DFT results

InGa3N2As2 in Pm, +1% uniaxial strain along [010], other dimensions held
functional: DFT (PBE)
mean distance to the nearest neighbour: 2.129 Å
shortest distance from In to its first shell of neighbours: 2.303 Å
longest distance from In to its first shell of neighbours: 2.670 Å

Sc<sub>2</sub>GaAl<sub>3</sub>N<sub>6</sub> in Cm, No. 8, uniaxial ε_[100] = +1%, ε<sub>⊥</sub> = 0
functional: DFT (PBEsol)
mean distance to the nearest neighbour: 2.069 Å
shortest distance from Sc to its first shell of neighbours: 2.136 Å
longest distance from Sc to its first shell of neighbours: 2.259 Å

Bi<sub>2</sub>Se<sub>2</sub>Te, 2D sheet, both in-plane lattice constants changed by -0.8%
functional: DFT-LDA
mean distance to the nearest neighbour: 2.904 Å
height between the outermost atoms: 7.281 Å
shortest distance from Se to its first shell of neighbours: 2.833 Å
longest distance from Se to its first shell of neighbours: 2.833 Å

Co<sub>8</sub>GeSi<sub>7</sub> in R3, No. 146, +5.4% [0001]/[1-100] shear strain
functional: DFT (PBEsol)
mean distance to the nearest neighbour: 2.284 Å
shortest distance from Ge to its first shell of neighbours: 2.317 Å
longest distance from Ge to its first shell of neighbours: 2.783 Å